First-principles data

compound; space group; system; theory; remark; result
amorphous Ga-Zn oxide (Ga:Zn = 1:5); -; "Zn atom (with a share of the trapped electrons; neighbours O at 2.02, 2.03 and 2.11 Å; nearest metal Zn at 2.51 Å; 1.54 Å from the defect) at an O vacancy (charge 0; the missing O was bonded to 1 Ga and 3 Zn; nearest metals Zn at 1.5 Å, Zn at 1.6 Å, Zn at 1.6 Å, Ga at 2.6 Å and Zn at 3.2 Å)"; DFT (r2SCAN); "not checked against measurements; a learned potential made the glass; with the core hole its sign may differ"; "ΔEB(Zn 1s, initial state) with respect to the pristine-film Zn average 0.78 eV; Zn 1s binding energy shift without final-state effects, relative to the same atom in the absence of the defect 0.76 eV"
monoclinic ZrO2; -; Si–Cl complex (SiZr–ClO), charge -1, at a 3-fold site of O, C1 symmetry, local vibrational mode: the only one, mainly a stretch of O-Si; DFT (r2SCAN); "its lab check passed, but had no case like this; may lie within the host's longitudinal optical band"; harmonic vibrational frequency shift on substituting ³⁰Si for the defect's ²⁸Si -5.3 1/cm
amorphous In-Ga-Zn oxide (In:Ga:Zn = 1:3:2); -; "O atom (bonded to 3 Ga; 2.96 Å from the defect) at an O vacancy (charge 0; the missing O was bonded to 1 In and 2 Ga; nearest metals Ga at 1.8 Å, In at 1.8 Å, Ga at 2.8 Å, Ga at 3.3 Å and Zn at 3.3 Å)"; LAK on r2SCAN geometries; "such values missed their lab check; a learned potential made the glass"; ¹⁷O QCC (C_Q) 4.55 MHz
c-BP; -; Cu on B's site, charge -2; DFT (r2SCAN); -; onsite force constant Φii of the copper atom along any direction 16.7 eV/Å²
wurtzite BeO; P63mc; Fe on Be's site; r2SCAN with HSE06 band edges; "a further charge may be stable; this method missed its lab check"; lowest stable charge state q -3 e
gaseous MoCpMe; -; name: (cyclopentadienyl)(methyl)molybdenum; G0W0@ωB97X-D3(BJ)//ωB97X-D3(BJ); not checked against measurements; "binding energy of occupied level 7 counted down from the HOMO, degenerate levels counted once 9.7 eV; binding energy of occupied level 8 counted down from the HOMO, degenerate levels counted once 9.9 eV; binding energy of occupied level 9 counted down from the HOMO, degenerate levels counted once 13.1 eV; binding energy of occupied level 10 counted down from the HOMO, degenerate levels counted once 13.3 eV; binding energy of occupied level 11 counted down from the HOMO, degenerate levels counted once 13.3 eV; binding energy of occupied level 12 counted down from the HOMO, degenerate levels counted once 14.1 eV"
ZrB2; P6/mmm; dissolved Be, rich limits set by the pure elements or spontaneous vacancies, ignoring other compounds; RPBE on r2SCAN geometries; "the same calculation in r2SCAN missed its lab check; may not be converged with the cell's size; this route is in doubt"; "equilibrium activation energy Q for diffusion via Zr vacancies in the Zr-rich limit, measured from its lowest-energy site 14.07 eV; activation energy for Zr-vacancy-mediated diffusion at equilibrium under B-rich conditions, referenced to the most stable site 6.60 eV"
amorphous indium scandium oxide (In:Sc = 5:1 in atomic ratio) with interstitial hydrogen; -; averaged across sites; HSE06 + transition-state theory with r2SCAN prefactors; "a learned potential made the glass; not checked against measurements"; "log10 of the intersite proton jump rate in Hz at 100 °C, lowest-barrier hop between O sites, charge state +1 5.5; log10 of the intersite proton jump rate in Hz at 250 °C, lowest-barrier hop between O sites, charge state +1 7.6; log10 of the intersite proton jump rate in Hz at 400 °C, lowest-barrier hop between O sites, charge state +1 8.8"
Ru(Me-amd)2(CO)2 adsorbed on Al-terminated RuAl(100) precovered with 13.6 H per nm²; -; 1.61 nm² cell, Me-amd: N,N'-dimethylacetamidinate; rev-vdW-DF2; -; "q_ads (Bader) -2.00 e; work-function difference between the surface with and without the adsorbate -1.23 eV; highest unscaled harmonic adsorbate frequency ω_max 3066 1/cm"
amorphous oxide of Ga and Zn in the atomic ratio 5:1; -; Ga atom (bonded to 4 O at 1.82 to 1.91 Å) (the lower in coupling of 2 such), defect-free, melt-quenched sample 3; DFT (r2SCAN); "such values missed their lab check; a learned potential made the glass"; "⁷¹Ga C_Q 17.6 MHz; EFG asymmetry parameter η 0.26"
amorphous oxide of In and Zn in the atomic ratio 1:2; -; "O atom (bonded to 3 In and 1 Zn; 3.09 Å from the defect) at an O vacancy (charge 0; the missing O was bonded to 1 In and 3 Zn; nearest metals Zn at 1.7 Å, Zn at 1.8 Å, In at 2.2 Å, Zn at 2.7 Å and In at 3.0 Å)"; DFT (r2SCAN); "such values missed their lab check; a learned potential made the glass; it may ionize in a larger cell; includes a lasting rearrangement of the glass"; "¹⁷O QCC (C_Q) -2.79 MHz; EFG asymmetry parameter η 0.67"
HfSiO4 film on the Si(001) substrate; -; "Si atom (bonded to 1 O at 1.67 Å, 2 Si at 2.36 to 2.37 Å and 1 Hf at 2.79 Å; 1.3 Å from the defect's centre; 0.4 Å into the Si from the interface) at an O vacancy (charge 0; 0.4 Å into the amorphous HfSiO4 from the interface) in a stack"; PBEsol ΔSCF on HSE06 geometries; "atoms' shifts narrowly missed their lab check; one small model of the interface; the frozen core made Si's shifts 12% too large in test molecules"; "Si 2p core-level binding-energy shift ΔEB from the average peak position inside the pristine silicon 0.25 eV; Si 2p core-level shift in the initial-state approximation, relative to the average for atoms inside the silicon in the absence of the defect -0.09 eV; final-state contribution to the Si 2p core-level shift relative to the mean line inside defect-free Si 0.34 eV"
4H-SiC; -; Si–Cl complex (SiC–ClC), 4H polytype, charge +2, spin 1/2, on the hexagonal site of C and the quasi-cubic site of C, about Cs symmetry, nucleus: Si with 4 C at 1.88 to 1.92 Å and 1 Si at 2.62 Å, 2.62 Å from the atom with the most spin; PBEsol on HSE06 geometries; the isotropic part lacks core polarization; "²⁹Si isotropic hyperfine coupling constant -1.35 MHz; anisotropic HF interaction constant b for ²⁹Si (defined by A∥ = a + 2b) -1.50 MHz"
reactant complex of the gas-phase silylation Hf(N(CH3)2)3Cp + SiH4 → Hf(N(CH3)2)2(SiH3)Cp + HN(CH3)2; -; spin multiplicity 1; ωB97X-D3(BJ); -; "scissile Hf–N bond distance 2.07 angstrom; Hf-N MBO (bond broken on reaction) 1.01; scissile H–Si bond distance 1.48 angstrom; H-Si MBO (bond broken on reaction) 0.94; Hf–Si distance (bond formed in the reaction) 4.95 angstrom; Hf-Si Mayer bond order (bond formed by the reaction) 0.00"
amorphous Ta2O5 surface at a coverage of 4.7 OH per nm²; -; "surface Ta atom (bonded to 6 O; 3.8 Å below the adsorbate-free surface's top heavy atom) beside intact adsorbed MoO2Cl2, coverage 0.79 × 10¹⁴ cm⁻²"; PBEsol ΔSCF on r2SCAN+rVV10 geometries; "its lab check passed, but had no case like this; one small patch, and a learned potential made the glass; the surface is metastable, as it has a lower form; less sure for a transition metal in a compound"; Ta 4f7/2 BE shift from the substrate signal -0.11 eV
bcc-Mo(001)/hcp-Ru(10-10) interface; -; written bottom/top, 7:6 surface unit cells matched, mismatch strain up to 1.5%, each crystal twisted by 11° from the previous one (close-packed rows); DFT (r2SCAN); "an idealized interface; the two crystals' first layers interlock; a lower structure may exist"; out-of-plane layer separation Δz across the Ru-on-Mo interface 0.20 angstrom
HfO2 on Si(001); -; "Hf atom (bonded to 7 O at 2.03 to 2.35 Å; 2.8 Å from the defect's centre; 3.1 Å into the amorphous HfO2 from the interface) at an O vacancy with added H (charge +1; 1.7 Å into the amorphous HfO2 from the interface) in a stack"; PBEsol ΔSCF on HSE06 geometries; "atoms' shifts narrowly missed their lab check; one small model of the interface; atoms move off their sites; the passivant doesn't stay bonded at the defect; the frozen core made Hf's shifts 21% too large in test molecules"; "Hf 4f core-level shift relative to the same atom in the defect-free structure 0.22 eV; initial-state Hf 4f binding energy shift relative to the same atom in the defect-free structure 0.29 eV; final-state relaxation contribution to the Hf 4f BE shift vs. the same atom with no defect -0.07 eV"
CoSi2; Fm-3m; Cr migration by the interstitial mechanism; PBEsol on r2SCAN geometries; not checked against measurements; "activation energy for migration in three dimensions 3.23 eV; dissolution energy of Cr at the rate-limiting saddle point (reference: bulk chromium) 2.66 eV"
inward diffusion of O at the Si-terminated PtSi(011) surface; -; axes b < a < c, 1.3 O atoms/nm², from its most stable site up to 2.37 Å deep to that 2.37 to 4.73 Å deep; BEEF-vdW on rescaled rev-vdW-DF2 geometries; "not checked against measurements; metastable, as a structure with a displaced host atom lies lower"; energy barrier for the entire pathway, neglecting zero-point vibrational energy 1.34 eV
gas-phase dissociation SbCl2(OtBu)⁻ → SbCl2⁻ + OtBu; -; -; ωB97M-V//ωB97X-D3(BJ); "not checked against measurements; a ground state's spin is unsure"; 0 K dissociation energy 2.77 eV
amorphous InGaZnO_x (In/Ga/Zn molar ratio 3/2/1); -; "O atom (bonded to 2 In, 1 Ga and 1 Zn; 3.00 Å from the defect) at interstitial H (charge +1; as a hydroxyl; nearest metals Ga at 2.5 Å, In at 2.6 Å, In at 2.7 Å, In at 2.8 Å and In at 2.8 Å)"; LAK on r2SCAN geometries; "such values missed their lab check; a learned potential made the glass"; ¹⁷O QCC (C_Q) 3.67 MHz
antipolar Pbca phase of Hf0.75Zr0.25O2 with Al substituted on 6.25% of the cation sites and 1.56% of the O sites vacant for charge compensation; -; unstressed, disorder represented by a single Hf23Zr7Al2O63 quasirandom cell; r2SCAN+rVV10; not checked against measurements; "pseudocubic short-axis length 4.988 angstrom; intermediate axis length of the pseudocubic unit cell 5.049 angstrom; largest of the three pseudocubic cell lengths 5.200 angstrom"
Al vacancy near the interface of pseudomorphic Al0.25Ga0.75N on GaN(0001); -; in Al0.25Ga0.75N, 6.1 Å from interface 2 (GaN (000-1), N face, against Al0.25Ga0.75N), 4 N neighbours; DFT (r2SCAN); "one site in one model; the defect moves or rebonds away from this site; the same calculation in HSE06 missed its lab check"; effective correlation energy U_eff at charge state +3 0.84 eV
a parallel bilayer of GaSe-type InS on SnSe2 in AbC AbbA stacking; -; sites lettered from the bottom, anions in capitals, strained to a common lattice; HSE06-D3(BJ) on r2SCAN+rVV10 geometries; not checked against measurements; ΔV (top vacuum − bottom vacuum) 4.0 mV
rock-salt MgO; -; Na–Na complex (NaMg–NaMg), charge 0, spin 1, about D2h symmetry, nucleus: Mg with 6 O at 2.03 to 2.12 Å, 2.05 Å from the atom with the most spin, mean of 4 alike; PBEsol on HSE06 geometries; "HSE06, which gave the structure, may spread the hole too far; not a gapped ground state in this method"; "CQ(²⁵Mg) -4.05 MHz; net unpaired spin inside the atomic Voronoi polyhedron -0.001 electrons"
NF3-adsorbed hydroxylated bixbyite In2O3 (111) surface, 3.4 bridging OH groups/nm²; -; coverage 0.56 per nm², reacted: split into NO (with O from the surface, on O) and 3 × F (on In), 3 F-N bonds opened; HSE06-D3//r2SCAN+rVV10; "not checked against measurements; other products may be lower"; reactive adsorption energy from the gas (negative if exothermic) -5.33 eV
the reaction Rh(EtCp)(cod)* → Rh(cod)* + (EtCp)* on Rh(111) precovered with 5.7 CO per nm²; -; 1.57 nm² cell, cod: 1,5-cyclooctadiene; rev-vdW-DF2; the saddle is mainly another motion than the bond's breaking; "d(Rh–C) at the transition state for the bond being cleaved 2.28 angstrom; abs(ν_imag) at the TS, rigid slab 36 1/cm; net Bader charge on the adsorbate in the activated complex 0.60 e; ZPVE correction to the forward barrier height 0.01 eV"
hexagonal GaN; -; vacancy–In complex (VGa–InGa), charge 0, spin 3/2, about Cs symmetry, nucleus: Ga with 4 N at 1.93 to 1.94 Å, 1.94 Å from the atom with the most spin; hybrid DFT (HSE06); the isotropic part lacks core polarization; "principal value of A(⁶⁹Ga) closest to zero -30.0 MHz; ⁶⁹Ga principal hyperfine coupling constant (second largest in magnitude) -32.9 MHz; principal value of A(⁶⁹Ga) with the greatest magnitude -33.7 MHz"
H-terminated Si(110) (apart from the reaction site); -; "band of the Si-H stretch of SiH2 bonded to Cl and Ge (the higher in wavenumber of 2 such; one mode per cell) at the reacting site after the step SiH2Cl2(g) → SiH2Cl* + Cl* (at two bonded surface atoms (bare Si and bare Ge)), in-plane cell area of 1.3 nm²"; rev-vdW-DF2; the product may have lower forms; mean bond distance of the stretching bonds 1.488 angstrom
the gas-phase dissociation SbH(iPr)2 → Sb(iPr)2 + H; -; -; ωB97M-V//ωB97X-D3(BJ); not checked against measurements; bond dissociation energy at 0 K 2.82 eV
interstitial Ag atom in amorphous hydrogenated silicon carbonitride, a-SiCN:H, containing 39 at.% H; -; for q = +2, averaged over cells with only the lowest-energy site of each counted; DFT (r2SCAN); "this method missed its lab check; the glass is a bond-switching model; charge or spin leaves the guest in some cells"; distance from Ag to its nearest neighbor 2.16 angstrom
bilayer of BiTeBr (Br-Bi-Te from the bottom) on BiTeBr (Te-Bi-Br from the bottom) sliding from AbC AbC to AbC BcA stacking; -; stacking sequence read from the bottom up, capital letters denote anions; optB86b-vdW; "not checked against measurements; sensitive to the choice of valence shells"; "interlayer binding energy in AbC AbC stacking 15.45 meV/Å²; sliding activation energy out of AbC AbC stacking 20.55 meV per unit cell; Eb per area for sliding from AbC AbC stacking order 1.304 meV/Å²; sliding barrier out of AbC BcA stacking 18.10 meV per unit cell; interlayer shear strength τs out of AbC AbC stacking 266 MPa"